Computed values

zircon-type ScAsO4 in I4_1/amd by DFT (r2SCAN) → magnetization M 0.00 μ_B/atom
Sr4CaO5 in P2/m by DFT (r2SCAN) → enthalpy of formation -2.94 eV atom⁻¹
monoclinic MgAl4GeN6 in P2_1 by DFT (r2SCAN) → enthalpy of formation -1.32 eV atom⁻¹
orthorhombic TbErBr3 in Pbam by the RPA on the rivals' mixture (on r2SCAN's orbitals) → energy above the mixture of competing phases (RPA) 15 meV per atom
rhombohedral Zr2CCl in R-3m by r2SCAN+rVV10 → incompressibility 112 GPa
rhombohedral Hf8B4O3 in R-3m by DFT (r2SCAN) → incompressibility 176 GPa
cubic Na4CaCr3O12 in Ia-3 by DFT (r2SCAN) → enthalpy of formation -2.18 eV atom⁻¹
monoclinic Co5Ga4Sb2 in C2/m, (001)-oriented surface by DFT (r2SCAN) → surface energy per unit area 0.14 J m-2